Computed values

formula & space group & theory & result \\
\hline
Ti3Ni7P4 & C2/m & r2SCAN & plasma frequency 2.07 eV; RMS Fermi velocity 1.92 ×10⁵ m/s; ρλ 24.0 ×10⁻¹⁶ Ω m²; smallest intraband plasma frequency 1.75 eV; largest principal plasma frequency 2.33 eV; ρλ product along the best axis 19.1 ×10⁻¹⁶ Ω m² \\
TmPtSn & P-62m & r2SCAN & plasma frequency 3.13 eV; RMS Fermi velocity 5.21 ×10⁵ m/s; ρλ 27.5 ×10⁻¹⁶ Ω m²; smallest intraband plasma frequency 2.41 eV; largest principal plasma frequency 4.20 eV; ρλ product along the best axis 14.8 ×10⁻¹⁶ Ω m² \\
Sc4PdCuGa2 & R-3m & r2SCAN & plasma frequency 3.40 eV; RMS Fermi velocity 4.06 ×10⁵ m/s; ρλ 19.2 ×10⁻¹⁶ Ω m²; smallest intraband plasma frequency 3.39 eV; largest principal plasma frequency 3.40 eV; ρλ product along the best axis 18.9 ×10⁻¹⁶ Ω m² \\
Ba2AgAu4Ga3 & P-4m2 & r2SCAN & plasma frequency 4.25 eV; RMS Fermi velocity 5.77 ×10⁵ m/s; ρλ 16.8 ×10⁻¹⁶ Ω m²; smallest intraband plasma frequency 3.53 eV; largest principal plasma frequency 4.57 eV; ρλ product along the best axis 14.0 ×10⁻¹⁶ Ω m² \\
Mg4Cu2Zn3 & C2/m & r2SCAN & plasma frequency 6.40 eV; RMS Fermi velocity 9.87 ×10⁵ m/s; ρλ 12.7 ×10⁻¹⁶ Ω m²; smallest intraband plasma frequency 5.52 eV; largest principal plasma frequency 7.57 eV; ρλ product along the best axis 9.40 ×10⁻¹⁶ Ω m² \\
Ag2BiTe3 & Cmcm & r2SCAN+rVV10 & plasma frequency 3.86 eV; RMS Fermi velocity 5.52 ×10⁵ m/s; ρλ 18.9 ×10⁻¹⁶ Ω m²; smallest intraband plasma frequency 3.50 eV; largest principal plasma frequency 4.08 eV; ρλ product along the best axis 17.3 ×10⁻¹⁶ Ω m² \\
La6PtAs2 & P-62m & r2SCAN+rVV10 & plasma frequency 1.94 eV; RMS Fermi velocity 2.35 ×10⁵ m/s; ρλ 32.8 ×10⁻¹⁶ Ω m²; smallest intraband plasma frequency 1.77 eV; largest principal plasma frequency 2.25 eV; ρλ product along the best axis 25.2 ×10⁻¹⁶ Ω m² \\
Y$_{3}$MgZn$_{2}$ intermetallic & P4/mmm & r2SCAN & plasma frequency 3.00 eV; RMS Fermi velocity 3.28 ×10⁵ m/s; ρλ 20.3 ×10⁻¹⁶ Ω m²; smallest intraband plasma frequency 2.87 eV; largest principal plasma frequency 3.23 eV; ρλ product along the best axis 18.7 ×10⁻¹⁶ Ω m² \\
ZrPtCu intermetallic & I4mm & r2SCAN & plasma frequency 4.34 eV; RMS Fermi velocity 5.61 ×10⁵ m/s; ρλ 15.3 ×10⁻¹⁶ Ω m²; smallest intraband plasma frequency 4.12 eV; largest principal plasma frequency 4.45 eV; ρλ product along the best axis 14.7 ×10⁻¹⁶ Ω m² \\
tantalum vanadium carbide (TaV$_{5}$C$_{4}$) & C2/m & r2SCAN & plasma frequency 2.69 eV; RMS Fermi velocity 2.46 ×10⁵ m/s; ρλ 18.8 ×10⁻¹⁶ Ω m²; smallest intraband plasma frequency 2.17 eV; largest principal plasma frequency 2.98 eV; ρλ product along the best axis 15.9 ×10⁻¹⁶ Ω m² \\
YCuAuIn intermetallic & F$\bar{4}$3m & r2SCAN & plasma frequency 5.39 eV; RMS Fermi velocity 7.93 ×10⁵ m/s; ρλ 14.0 ×10⁻¹⁶ Ω m² \\
BaLa2Mg & P4mm & r2SCAN & plasma frequency 2.55 eV; RMS Fermi velocity 3.35 ×10⁵ m/s; ρλ 26.7 ×10⁻¹⁶ Ω m²; smallest intraband plasma frequency 2.41 eV; largest principal plasma frequency 2.61 eV; ρλ product along the best axis 24.8 ×10⁻¹⁶ Ω m² \\